When C$_{30}$H$_{44}$N$_{2}$O$_{4}$ (P$\bar{1}$) is calculated with r²SCAN+rVV10 shifted to the HSE06 gap, the refractive index at 589 nm at 42° to the c axis is 1.56, the index of refraction at 36° to the a-axis for a wavelength of 589 nm is 1.77 and the real part of the refractive index at 589 nm with the electric field 37° off the b axis is 2.46.

We ran r²SCAN+rVV10 shifted to the HSE06 gap on Cs$_{2}$P$_{2}$Se$_{6}$ (Immm) and found that its refractive index for 589 nm light polarised parallel to the a-axis is 2.85, its RI at 589 nm (along b) is 2.40 and its refractive index for 589 nm light polarised parallel to the c-axis is 2.66.

When Li3Mg2SbO6 (C2/m) is calculated with r²SCAN shifted to the HSE06 gap, the refractive index n for 589 nm light polarised normal to (001) is 1.75, the RI at 589 nm (along b) is 1.77 and the refractive index for 589 nm light polarised parallel to the a-axis is 1.78.

We ran r²SCAN shifted to the HSE06 gap on Ca3Er2PuN6 (C2/m) and found that its refractive index at 589 nm nearly normal to the ab plane is 2.66, its RI at 589 nm (along b) is 2.89 and its index of refraction at 5° to the a-axis for a wavelength of 589 nm is 3.05.

We ran r²SCAN+rVV10 shifted to the HSE06 gap on Rb$_{2}$PbBr$_{4}$ (Pbam) and found that its refractive index for 589 nm light polarised parallel to the a-axis is 1.88, its RI at 589 nm (along b) is 1.91 and its refractive index for 589 nm light polarised parallel to the c-axis is 1.93.

We ran r²SCAN shifted to the HSE06 gap on Li$_{2}$Zr(PO$_{4}$)$_{2}$ (P$\bar{3}$) and found that its n$_{⊥c}$ (λ = 589 nm) is 1.69 and its refractive index for 589 nm light polarised parallel to the c-axis is 1.71.

When Cs$_{2}$AgAuBr$_{2}$Cl$_{4}$ (I4/mmm) is calculated with r²SCAN+rVV10 shifted to the HSE06 gap, the n$_{⊥c}$ (λ = 589 nm) is 1.22 and the refractive index for 589 nm light polarised parallel to the c-axis is 2.43.

We ran r²SCAN+rVV10 shifted to the HSE06 gap on K2Au2NpSe4 (C2/m) and found that its refractive index n for 589 nm light polarised normal to (001) is 2.74, its real part of the refractive index at 589 nm with the electric field 5° off the b axis is 3.06 and its index of refraction at 5° to the a-axis for a wavelength of 589 nm is 3.56.

When C$_{4}$H$_{4}$Al$_{2}$Br$_{6}$N$_{2}$ (P2$_{1}$/c) is calculated with r²SCAN+rVV10 shifted to the HSE06 gap, the refractive index at 589 nm normal to the bc plane is 1.74, the RI at 589 nm (along b) is 1.83 and the refractive index for 589 nm light polarised parallel to the c-axis is 1.85.

When ordered LuSBr$_{0.5}$Cl$_{0.5}$ (Pmm2) is calculated with r²SCAN+rVV10 shifted to the HSE06 gap, the refractive index for 589 nm light polarised parallel to the a-axis is 2.21, the RI at 589 nm (along b) is 2.29 and the refractive index for 589 nm light polarised parallel to the c-axis is 2.11.

When Li2CuCl4 (C2/m) is calculated with r²SCAN shifted to the HSE06 gap, the refractive index at 589 nm at 42° to the c axis is 1.72, the RI at 589 nm (along b) is 1.91 and the index of refraction at 46° to the a-axis for a wavelength of 589 nm is 1.94.

When Bi$_{3}$AuO$_{6}$ (P2/m) is calculated with r²SCAN shifted to the HSE06 gap, the index of refraction at 33° to the a-axis for a wavelength of 589 nm is 2.44, the RI at 589 nm (along b) is 2.61 and the refractive index at 589 nm at 23° to the c axis is 2.64.